Calculations on LaFBr2 in P63/mmc (+0.75% uniaxial strain parallel to [11-20]) with rVV10 (remark: without LO-TO splitting) yield a highest Γ-point phonon frequency of 301 cm-1.
Calculations on strontium aluminosilicate (SrAl2Si2O8) in P-3 (fixed BaAl2Si2O8 cell) with r2SCAN meta-GGA (remark: without LO-TO splitting) yield a highest Γ-point phonon frequency of 1149 cm-1.
Calculations on Cu3PtTa2 in R-3m with PET-OMat-S (machine-learned potential) (remark: without LO-TO splitting) yield a highest Γ-point phonon frequency of 341 cm-1.
Calculations on In2Ge2ScGaSe6 in C2 with r2SCAN meta-GGA (remark: without LO-TO splitting) yield a highest Γ-point phonon frequency of 221 cm-1.
Calculations on InAl2As3 in Imm2 (-3.6% biaxial strain in the (001) plane, other dimensions held) with PET-MAD-S 1.6 (machine-learned potential) (remark: without LO-TO splitting) yield a highest Γ-point phonon frequency of 390 cm-1.
Calculations on ordered CsLiSe0.5Te0.5 in P4mm with PET-MAD-S 1.6 (machine-learned potential) (remark: without LO-TO splitting) yield a highest Γ-point phonon frequency of 319 cm-1.
With DFT (PBEsol), we obtain for ScLaCa2 in P4mm (remark: without LO-TO splitting) a highest Γ-point phonon frequency of 187 cm-1.
Calculations on Lu4PAsBiSb in P2/m (on the lattice of Sc4PAsBiSb) with MACE-MPA-0 (machine-learned potential) (remark: without LO-TO splitting) yield a highest Γ-point phonon frequency of 299 cm-1.